DFT results

r²SCAN run on MnHf2N4 in P63/mmc finished: mean atomic volume = 11.4 Å3/atom
r²SCAN run on Ca2WTeO8 in P2/c finished: mean atomic volume = 13.7 Å3/atom